We ran r2SCAN meta-GGA on the O–vacancy complex (Oᵢ–V_Si) in beta-N₄Si₃ (global-minimum configuration found for each charge state) (remark: not checked against measurements) and found that its relaxation volume in charge state -3 with the Fermi level at the valence band maximum is 7.9 Å^3 and its ΔV_rel (q = -3, EF = EC) is 0.9 Å^3.
We ran DD-r²SCAN on Mg replacing Al in α-Al₂O₃ (global-minimum configuration found for each charge state) (remark: not checked against measurements) and found that its defect relaxation volume for q = 0 is 5.4 Å^3.
We ran RPBE on a substitutional Fe impurity in Ir (remark: the same calculation in PBEsol missed its lab check) and found that its Ω_rel is -1.9 Å^3, its dE_f/dε for biaxial strain in the (111) plane, tension positive is 60 meV/% and its strain derivative of the defect formation energy under uniaxial tension along [100] is 18 meV/%.
When F on O's site next to F on O's site in cubic Y2O3 (space group Ia-3) (in its lowest form at each charge) is calculated with DD-r²SCAN (remark: the pair may not be bound; not checked against measurements), the relaxation volume in charge state +2 with the Fermi level at the valence band maximum is 2.5 Å^3, the ΔV_rel (q = +2, EF = EC) is 11.8 Å^3, the lowest (most negative or least positive) strain derivative of the formation energy among defect orientations, (001) biaxial tension, charge state +2, Fermi level at the valence band maximum is -33 meV/%, the largest (most positive) strain derivative of the formation energy among defect orientations, (001) biaxial tension, charge state +2, Fermi level at the valence band maximum is -17 meV/%, the lowest slope of formation energy vs. tensile strain among defect orientations, uniaxial stress along [110], charge +2, Fermi level at the valence band maximum is -17 meV/% and the maximum strain derivative of the defect formation energy over orientations, uniaxial tension along [110], charge state +2, Fermi level at the VBM is -1 meV/%.
We ran HSE06 hybrid DFT on Ru on Al's site in wurtzite AlN (space group P63mc) (in its lowest form at each charge) (remark: not checked against measurements) and found that its relaxation volume in charge state +1 with the Fermi level at the valence band maximum is 3.4 Å^3, its ΔV_rel (q = +1, EF = EC) is 10.4 Å^3, its ∂E^f/∂ε_biax, (001) plane, tensile ε > 0, q = +1, EF = VBM is -14 meV/% and its formation energy change per unit tensile strain under [100] uniaxial stress, q = +1, EF at the valence band maximum is -5 meV/%.
We ran HSE06 hybrid DFT on an interstitial Ag atom in MgO (in the most stable geometry along its diffusion pathway) (remark: a rival form or path lies close; not checked against measurements) and found that its relaxation volume in charge state +1 with the Fermi level at the valence band maximum is 32.0 Å^3 and its ΔV_rel (q = +1, EF = EC) is 42.3 Å^3.
When Al on Y's site in Al3Y (space group P63/mmc) is calculated with r2SCAN meta-GGA, the defect relaxation volume (288-site supercell) is -12.6 Å^3, the nearest defect atom–Al distance is 2.91 angstrom and the Bader charge of the Al defect atom is 0.18 e.
When La replacing Hf in ferroelectric orthorhombic HfO₂ (global-minimum configuration found for each charge state) is calculated with DD-r²SCAN (remark: not checked against measurements), the relaxation volume in charge state -1 with the Fermi level at the valence band maximum is 14.4 Å^3, the ΔV_rel (q = -1, EF = EC) is 12.6 Å^3, the ∂E^f/∂ε_biax, (001) plane, tensile ε > 0, q = -1, EF = VBM is -292 meV/% and the formation energy change per unit tensile strain under [100] uniaxial stress, q = -1, EF at the valence band maximum is -63 meV/%.
We ran HSE06 hybrid DFT on an interstitial Sb atom in hexagonal La₂O₃ (in the most stable geometry along its diffusion pathway) (remark: not checked against measurements) and found that its relaxation volume in charge state -1 with the Fermi level at the valence band maximum is 45.6 Å^3 and its ΔV_rel (q = -1, EF = EC) is 44.8 Å^3.
When the P–P complex (P_Ge–P_Ge) in Ge (global-minimum configuration found for each charge state) is calculated with HSE06 hybrid DFT (remark: the pair may not be bound), the relaxation volume in charge state +2 with the Fermi level at the valence band maximum is -5.5 Å^3, the ΔV_rel (q = +2, EF = EC) is 10.7 Å^3, the ∂E^f/∂ε_biax, (001) plane, tensile ε > 0, q = +2, EF = VBM is 32 meV/%, the lowest slope of formation energy vs. tensile strain among defect orientations, uniaxial stress along [110], charge +2, Fermi level at the valence band maximum is 15 meV/% and the maximum strain derivative of the defect formation energy over orientations, uniaxial tension along [110], charge state +2, Fermi level at the VBM is 17 meV/%.
When an interstitial Li atom in monoclinic Ga₂O₃ (global-minimum configuration found for each charge state) is calculated with DD-r²SCAN (remark: not checked against measurements), the relaxation volume in charge state +1 with the Fermi level at the valence band maximum is 5.6 Å^3, the ΔV_rel (q = +1, EF = EC) is 12.8 Å^3, the ∂E^f/∂ε_biax, (001) plane, tensile ε > 0, q = +1, EF = VBM is -149 meV/% and the formation energy change per unit tensile strain under [100] uniaxial stress, q = +1, EF at the valence band maximum is -98 meV/%.
We ran r2SCAN meta-GGA on S replacing C in 3C-CSi (space group F4̄3m) (global-minimum configuration found for each charge state) (remark: not checked against measurements) and found that its relaxation volume in charge state +2 with the Fermi level at the valence band maximum is 9.8 Å^3, its ΔV_rel (q = +2, EF = EC) is 8.9 Å^3, its ∂E^f/∂ε_biax, (001) plane, tensile ε > 0, q = +2, EF = VBM is -188 meV/% and its formation energy change per unit tensile strain under [110] uniaxial stress, q = +2, EF at the valence band maximum is -100 meV/%.
We ran DD-r²SCAN on Mn on Hf's site in HfZrO4 (space group Pc) (an ordered alloy, in its lowest form at each charge) (remark: not checked against measurements) and found that its relaxation volume in charge state -1 with the Fermi level at the valence band maximum is -1.8 Å^3 and its ΔV_rel (q = -1, EF = EC) is -4.0 Å^3.
We ran HSEsol on Ga replacing Sn in rutile O₂Sn (global-minimum configuration found for each charge state) (remark: not checked against measurements) and found that its relaxation volume in charge state -1 with the Fermi level at the valence band maximum is -4.0 Å^3, its ΔV_rel (q = -1, EF = EC) is -12.5 Å^3, its ∂E^f/∂ε_biax, (001) plane, tensile ε > 0, q = -1, EF = VBM is 38 meV/% and its formation energy change per unit tensile strain under [100] uniaxial stress, q = -1, EF at the valence band maximum is 8 meV/%.
When a substitutional Tl impurity in Si (global-minimum configuration found for each charge state) is calculated with HSE06 hybrid DFT, the defect relaxation volume for q = 0 is 12.7 Å^3, the biaxial strain coefficient of the formation energy, (001) plane, tensile strain positive, charge state q = 0 is -97 meV/%, the lowest slope of formation energy vs. tensile strain among defect orientations, uniaxial stress along [110], charge 0 is -71 meV/% and the dE_f/dε for uniaxial stress ∥ [110] (ε > 0 in tension, q = 0, max. over orientations) is -20 meV/%.
When Ru replacing Al in AlCu (space group C2/m) (Al(4i) site with dNN = 2.50 Å (to Cu), cell angle β = 125°) is calculated with r2SCAN meta-GGA, the defect relaxation volume (240-site supercell) is -0.1 Å^3, the nearest defect atom–Al distance is 2.56 angstrom, the Ru defect-atom offset from the site center, Δr is 0.09 angstrom and the Bader charge of the Ru defect atom is -0.92 e.
When the vacancy–vacancy complex (V_Zn–V_O) in GaInO₄Zn (space group P2/m) (ordered-cation model, ground-state structure for each q) is calculated with HSE06 hybrid DFT (remark: not checked against measurements), the defect relaxation volume for q = 0 is 0.1 Å^3, the biaxial strain coefficient of the formation energy, (001) plane, tensile strain positive, charge state q = 0 is -117 meV/% and the dE_f/dε (uniaxial stress ∥ [100], tensile ε > 0, q = 0) is -77 meV/%.
We ran r2SCAN meta-GGA on Ga replacing Zr in m-O₂Zr (global-minimum configuration found for each charge state) (remark: not checked against measurements) and found that its relaxation volume in charge state -1 with the Fermi level at the valence band maximum is -1.1 Å^3, its ΔV_rel (q = -1, EF = EC) is -1.2 Å^3, its ∂E^f/∂ε_biax, (001) plane, tensile ε > 0, q = -1, EF = VBM is 94 meV/% and its formation energy change per unit tensile strain under [100] uniaxial stress, q = -1, EF at the valence band maximum is -24 meV/%.
When B on Ga's site next to interstitial N in wurtzite GaN (space group P63mc) (in its lowest form at each charge) is calculated with DD-r²SCAN (remark: not checked against measurements), the defect relaxation volume for q = 0 is -1.5 Å^3, the biaxial strain coefficient of the formation energy, (001) plane, tensile strain positive, charge state q = 0 is -51 meV/%, the lowest slope of formation energy vs. tensile strain among defect orientations, uniaxial stress along [100], charge 0 is -72 meV/% and the dE_f/dε for uniaxial stress ∥ [100] (ε > 0 in tension, q = 0, max. over orientations) is 93 meV/%.
When Zn replacing Mo in alpha-MoSi₂ (space group I4/mmm) is calculated with RPBE (remark: not checked against measurements), the Ω_rel is 4.2 Å^3, the dE_f/dε for biaxial strain in the (001) plane, tension positive is -141 meV/% and the strain derivative of the defect formation energy under uniaxial tension along [100] is -53 meV/%.
When the N–N complex (N_C–N_C) in C (space group Fd3̄m) (global-minimum configuration found for each charge state) is calculated with DD-r²SCAN, the relaxation volume in charge state +1 with the Fermi level at the valence band maximum is 0.9 Å^3, the ΔV_rel (q = +1, EF = EC) is 1.8 Å^3, the ∂E^f/∂ε_biax, (001) plane, tensile ε > 0, q = +1, EF = VBM is -46 meV/%, the lowest slope of formation energy vs. tensile strain among defect orientations, uniaxial stress along [110], charge +1, Fermi level at the valence band maximum is -107 meV/% and the maximum strain derivative of the defect formation energy over orientations, uniaxial tension along [110], charge state +1, Fermi level at the VBM is 62 meV/%.
When H bound to the Ti vacancy in CTi (space group Fm3̄m) (H coordination: 5 Ti, host C off-site) is calculated with r2SCAN meta-GGA (remark: rough, from a coarse k-mesh), the Ω_rel is -1.8 Å^3.
We ran r2SCAN meta-GGA on S replacing Ti in C54 Si₂Ti (remark: not checked against measurements) and found that its Ω_rel is 9.6 Å^3, its dE_f/dε for biaxial strain in the (001) plane, tension positive is -134 meV/% and its strain derivative of the defect formation energy under uniaxial tension along [100] is -40 meV/%.
We ran DFT (PBEsol) on Ag on Rh's site next to a vacancy of Rh in Rh (space group Fm-3m) (in the lowest form on its migration path) (remark: this method missed its lab check) and found that its Ω_rel is -1.8 Å^3.